Compound & Theory & r(Si–I) of the reacting bond in the first reactant [Å] & Si–I Mayer bond order in the first reactant (reacting bond) & Si partial charge in the first reactant (Hirshfeld scheme) [e] & Reacting Zn-C bond distance in reactant 2 [Å] & Zn-C Mayer BO (reacting bond, reactant 2) & Hirshfeld (stockholder) charge of zinc in the second reactant [e] \\
\hline
SiH₂ICH₂CH₃ + Zn(C₂H₅)₂ → SiH₂(CH₂CH₃)₂ + Zn(C₂H₅)I (gas-phase ligand exchange) & ωB97X-D3(BJ) & 2.43 & 1.11 & 0.30 & 1.96 & 0.97 & 0.48 \\